Simulation summary

thermal ALD of iridium on Ir(111) with IrH(CO)4 as the precursor, followed by O2 and then H2, doses: 10 Pa for 2 s then 100 Pa for 10 s then 100 Pa for 10 s, with 5 s purges by a mean-field microkinetic model on rev-vdW-DF2 (worse than guessing on published processes) (remark: this model missed its lab check; the model has no sink for the precursor's carbon, so any that stays limits growth; unlimited, CVD-like growth from an endless supply of gas; the outcome rests on a by-product's vapour pressure, which is very unsure) → net Ir growth per cycle at 400 °C 120000 atoms/nm²